Computed values

formula & space group & system & functional & remark & isotropic ²⁵Mg hyperfine coupling a [MHz] & axial ²⁵Mg hyperfine coupling b (A∥ = a + 2b) [MHz] \\
\hline
MgO & Fm-3m & N on O's site next to N on O's site, charge -1, spin 1/2, about D2h symmetry, nucleus: Mg with 2 N at 2.09 to 2.10 Å and 4 O at 2.11 to 2.16 Å, 2.09 Å from the atom with the most spin, mean of 2 alike & PBEsol on HSE06 geometries & the isotropic part lacks core polarization & 5.78 & -0.70 \\